Task: estimate the hybrid DFT (HSE06) result for RhPt5 (C2/m).
Answer: elastic Debye temperature 182.6 K

Q: What does DFT (PBEsol) give for KLaPo2 (P63/mmc)?
A: The elastic Debye temperature is 141.0 K.

Q: What does DFT (PBEsol) give for monoclinic Ag2CdSiSe3Te (Cm)?
A: The elastic Debye temperature is 183.5 K.

Task: estimate the hybrid DFT (HSE06) result for monoclinic Hf4CO (P2/m).
Answer: elastic Debye temperature 371.3 K

Q: What does DFT (PBEsol) give for AgYScAl (F-43m)?
A: The elastic Debye temperature is 290.2 K.

Task: estimate the DFT (PBEsol) result for monoclinic K2SCl6 (C2/m).
Answer: elastic Debye temperature 212.5 K

Q: What does DFT (PBEsol) give for Ru?
A: The elastic Debye temperature is 583.0 K.
Experimentally, it has a Debye temperature of 600 K (hexagonal, approximate).

Q: What does DFT (r2SCAN) give for orthorhombic Y3PS2 (Immm)?
A: The elastic Debye temperature is 428.0 K.

Q: What does PET-OMat-S (machine-learned potential) give for monoclinic LaIn2BiTe3S (Pm)?
A: The elastic Debye temperature is 134.1 K.

Q: What does hybrid DFT (HSE06) give for tetragonal HfZn2Si (P4/mmm)?
A: The elastic Debye temperature is 372.5 K.

Q: What does DFT (PBEsol) give for CsTaOBr4 (C2)?
A: The elastic Debye temperature is 134.6 K.

Q: What does DFT (PBEsol) give for trigonal Ba3PbTa2O9 (P-3m1)?
A: The elastic Debye temperature is 324.0 K.

Task: estimate the DFT (PBEsol) result for tetragonal Cs2MgI2Cl2 (I4/mmm).
Answer: elastic Debye temperature 135.9 K

Task: estimate the GFN1-xTB (tight binding) result for orthorhombic In5P3As2 (Imm2).
Answer: elastic Debye temperature 224.8 K

Q: What does DFT (LDA) give for rhombohedral Zr2SiN (R-3m)?
A: The elastic Debye temperature is 400.0 K.

Task: estimate the DFT (PBEsol) result for tetragonal KGaO2 (I-42d).
Answer: elastic Debye temperature 364.7 K